Computed values

crystal  symmetry  system  method  result  observed
ZnMoO<sub>4</sub>  No. 82  -  DFT-r2SCAN  ε<sub>elec</sub> from r2SCAN 2.39  -
MnNiAs  No. 189  -  DFT-r2SCAN  shear modulus of elasticity 52 GPa; Young modulus 136 GPa  -
Ba<sub>3</sub>WO<sub>6</sub>  No. 88  -  r2SCAN+U  formation enthalpy -2.9 eV per atom  -
arsenopyrite-type OsAsS  -  temperature: 300  DFT-HSE06  phonon thermal conductivity in the direction of highest conductivity at 300 K from HSE06 Boltzmann transport calculations 54.23 W/(m K); directionally averaged lattice thermal conductivity κ<sub>L</sub> of the isotopically pure crystal at 300 K from the HSE06 phonon BTE 48.27 W/(m K); four-phonon scattering fraction for heat-carrying phonons at 300 K (BTE, HSE06) 1.4 %; MFP below which phonons contribute 50% of κ<sub>lat</sub> at 300 K (HSE06, BTE) 172.0 nm; phonon thermal conductivity along a at 300 K from the BTE with HSE06 force constants 46.86 W/(m K); lattice thermal conductivity along the b axis at 300 K from the Boltzmann transport equation with HSE06 41.78 W/(m K)  -
wurtzite BeS  No. 186  -  DFT-r2SCAN  ρ 2.36 g cm⁻³; energy above the convex hull of competing phases 8 meV per atom; cohesive energy E<sub>c</sub> 4.59 eV per atom  BeS (F-43m): cohesive energy 200 kcal/mol (four-coordinate structure); BeS (ZnS type, F-43m): density 2.36 g/cm³
SrMn(CO3)2  R32  -  HSE06, on the structure from r2SCAN+U  electronic contribution to the dielectric constant 2.72  -
OsGaAl  No. 43  -  HSEsol  static dielectric constant ε<sub>0</sub> 40  -
SnGeSe<sub>2</sub>  No. 160  -  HSE06 with spin-orbit coupling  minimum direct gap minus fundamental gap from HSE06 with spin-orbit coupling 0.00 eV; HSE06 band gap reduction due to spin-orbit coupling 0.05 eV  -
NaLiV<sub>2</sub>Mo<sub>2</sub>O<sub>12</sub>  No. 8  -  r2SCAN+rVV10  ρ 3.97 g cm⁻³; energy above the convex hull of competing phases 15 meV per atom; cohesive energy E<sub>c</sub> 5.61 eV per atom  -
M-GdNbO<sub>4</sub>  -  -  DFT-r2SCAN  cutoff MFP giving half of the total lattice thermal conductivity at 300 K by the BTE with the r2SCAN meta-GGA 18.9 nm; four-phonon scattering rate of heat-carrying phonons normalized to their total rate at 300 K (Boltzmann equation, r2SCAN functional) 8.8 %  -
Nb<sub>5</sub>P<sub>3</sub>  No. 140  -  DFT-PBEsol  shear modulus of elasticity 111 GPa; Young modulus 286 GPa  -
CdAl<sub>4</sub>P<sub>4</sub>S  No. 82  -  DD-r2SCANH with spin-orbit coupling  calculated band gap 2.9 eV  -